Calculated properties

We ran revTPSS on Na₈CaPd (Cmcm, #63) and found that its mean atomic volume is 34 Å3/atom.